Task: estimate the r2SCAN+rVV10 result for the reaction P-O + H2S → P-SH + H-O of one molecule with one P-O bond in phosphosilicate glass with one P to eight Si (modelled as Si32P4O74) (at one 1.56 Å bond picked as typical, with the attacked P bonded to 4 O, and the leaving O to 1 P and 1 Si at an angle of 153° to the bond, with the molecule beside it, before it reacts) (remark: the glass is a bond-switching model).
Answer: q_Bader(attacked P) 3.77 e, Bader charge on the leaving O atom -1.60 e, Bader charge of the molecule-derived S 0.00 e and QTAIM charge of the transferred H atom 0.08 e